Calculated properties

Task: estimate the r2SCAN result for Ir2Tb2Ge in C2/c, monoclinic.
Answer: shear modulus 42 GPa and E 115 GPa